* rhombohedral Ca$_2$MgNi$_2$ in #148: GGA-PBE average volume per atom 21.9 Å^3/atom
* α-AlO(OH): r²SCAN single-particle level of the hole polaron measured from the VBM 2.43 eV, hole self-trapping energy 0.83 eV